compound, space group, functional, result
Ru2ZrSn, #123, r²SCAN, absolute value of eQV_zz/h at the zirconium nucleus 9.12 MHz; highest NQR transition frequency for Zr 2.74 MHz; zz component of the Sn electric-field-gradient tensor in its principal axis system 9.54 ×10²¹ V/m²; tin electric field gradient (EFG) asymmetry parameter 0.00
LaPd2GaSi, #129, r²SCAN, absolute value of eQV_zz/h at the gallium nucleus 12.8 MHz; highest NQR transition frequency for Ga 6.38 MHz; zz component of the Si electric-field-gradient tensor in its principal axis system -0.31 ×10²¹ V/m²; silicon electric field gradient (EFG) asymmetry parameter 0.00
Ca2HfTaP4, #10, r²SCAN, absolute value of eQV_zz/h at the tantalum nucleus 738 MHz; highest NQR transition frequency for Ta 150 MHz
Sc2InPuO8, Cmmm, r2SCAN+U, absolute value of eQV_zz/h at the indium nucleus 330 MHz; highest NQR transition frequency for In 53.6 MHz
SrMg5In2, Immm, r²SCAN, absolute value of eQV_zz/h at the indium nucleus 26.7 MHz; highest NQR transition frequency for In 4.14 MHz
Rb3Sr(BO3)2, #164, r²SCAN, absolute value of eQV_zz/h at the boron nucleus 2.62 MHz; highest NQR transition frequency for B 1.31 MHz; zz component of the O electric-field-gradient tensor in its principal axis system 2.41 ×10²¹ V/m²; oxygen electric field gradient (EFG) asymmetry parameter 0.41; absolute value of eQV_zz/h at the oxygen nucleus 1.49 MHz; highest NQR transition frequency for O 0.434 MHz
LaPd2GeSi, #107, r²SCAN, absolute value of eQV_zz/h at the palladium nucleus 32.8 MHz; highest NQR transition frequency for Pd 9.84 MHz; zz component of the Ge electric-field-gradient tensor in its principal axis system 5.11 ×10²¹ V/m²; germanium electric field gradient (EFG) asymmetry parameter 0.00; absolute value of eQV_zz/h at the germanium nucleus 24.2 MHz; highest NQR transition frequency for Ge 4.03 MHz
ZrMnZn11, #12, r²SCAN, absolute value of eQV_zz/h at the manganese nucleus 20.3 MHz; highest NQR transition frequency for Mn 5.59 MHz
C12H7CuF5N, #2, r2SCAN+rVV10, absolute value of eQV_zz/h at the copper nucleus 82.0 MHz; highest NQR transition frequency for Cu 41.1 MHz
NaAmS2, R-3m, r²SCAN, absolute value of eQV_zz/h at the sulfur nucleus 1.54 MHz; highest NQR transition frequency for S 0.768 MHz
LaPt2GaSi, #129, r²SCAN, absolute value of eQV_zz/h at the gallium nucleus 10.9 MHz; highest NQR transition frequency for Ga 5.44 MHz; zz component of the Si electric-field-gradient tensor in its principal axis system -2.68 ×10²¹ V/m²; silicon electric field gradient (EFG) asymmetry parameter 0.00
CaScFe2Si2C, #8, r²SCAN, absolute value of eQV_zz/h at the scandium nucleus 6.55 MHz; highest NQR transition frequency for Sc 1.29 MHz; zz component of the C electric-field-gradient tensor in its principal axis system -3.19 ×10²¹ V/m²; carbon electric field gradient (EFG) asymmetry parameter 0.43
C10H7BrClNO, #2, r2SCAN+rVV10, absolute value of eQV_zz/h at the nitrogen nucleus 4.09 MHz; highest NQR transition frequency for N 3.08 MHz; zz component of the Br electric-field-gradient tensor in its principal axis system 71.6 ×10²¹ V/m²; bromine electric field gradient (EFG) asymmetry parameter 0.03; absolute value of eQV_zz/h at the bromine nucleus 534 MHz; highest NQR transition frequency for Br 267 MHz
DyBi2O4I, #123, r²SCAN, absolute value of eQV_zz/h at the oxygen nucleus 4.08 MHz; highest NQR transition frequency for O 1.11 MHz; zz component of the I electric-field-gradient tensor in its principal axis system 14.1 ×10²¹ V/m²; iodine electric field gradient (EFG) asymmetry parameter 0.00; absolute value of eQV_zz/h at the iodine nucleus 234 MHz; highest NQR transition frequency for I 70.2 MHz
Mg4Ag3In, P4/mmm, r²SCAN, absolute value of eQV_zz/h at the indium nucleus 5.03 MHz; highest NQR transition frequency for In 0.839 MHz
RbTiNbO5, Pnma, r²SCAN, absolute value of eQV_zz/h at the titanium nucleus 5.55 MHz; highest NQR transition frequency for Ti 1.07 MHz; zz component of the Nb electric-field-gradient tensor in its principal axis system -4.17 ×10²¹ V/m²; niobium electric field gradient (EFG) asymmetry parameter 0.65; absolute value of eQV_zz/h at the niobium nucleus 32.3 MHz; highest NQR transition frequency for Nb 5.19 MHz
La3AlCrS7, P63, r²SCAN, absolute value of eQV_zz/h at the aluminum nucleus 1.78 MHz; highest NQR transition frequency for Al 0.534 MHz; zz component of the Cr electric-field-gradient tensor in its principal axis system 0.85 ×10²¹ V/m²; chromium electric field gradient (EFG) asymmetry parameter 0.00; absolute value of eQV_zz/h at the chromium nucleus 3.07 MHz; highest NQR transition frequency for Cr 1.54 MHz
AuNbS2, P63/mmc, r²SCAN, absolute value of eQV_zz/h at the sulfur nucleus 9.03 MHz; highest NQR transition frequency for S 4.52 MHz
Ca4N2ClF, #166, r²SCAN, absolute value of eQV_zz/h at the chlorine nucleus 6.46 MHz; highest NQR transition frequency for Cl 3.23 MHz; zz component of the F electric-field-gradient tensor in its principal axis system -1.56 ×10²¹ V/m²; fluorine electric field gradient (EFG) asymmetry parameter 0.00
LaMgSn2, P4/mmm, r²SCAN, absolute value of eQV_zz/h at the magnesium nucleus 2.58 MHz; highest NQR transition frequency for Mg 0.775 MHz; zz component of the Sn electric-field-gradient tensor in its principal axis system -18.3 ×10²¹ V/m²; tin electric field gradient (EFG) asymmetry parameter 0.98
Y4NiAl, #11, r²SCAN, absolute value of eQV_zz/h at the aluminum nucleus 3.48 MHz; highest NQR transition frequency for Al 0.961 MHz
SrLa2Ru, #166, r²SCAN, absolute value of eQV_zz/h at the lanthanum nucleus 18.3 MHz; highest NQR transition frequency for La 3.92 MHz; zz component of the Ru electric-field-gradient tensor in its principal axis system -2.58 ×10²¹ V/m²; ruthenium electric field gradient (EFG) asymmetry parameter 0.00; absolute value of eQV_zz/h at the ruthenium nucleus 28.7 MHz; highest NQR transition frequency for Ru 8.61 MHz
InGaS3, Cmc21, r2SCAN+rVV10, absolute value of eQV_zz/h at the gallium nucleus 18.3 MHz; highest NQR transition frequency for Ga 9.58 MHz
K2Cu2US4, #12, r²SCAN, absolute value of eQV_zz/h at the copper nucleus 6.05 MHz; highest NQR transition frequency for Cu 3.28 MHz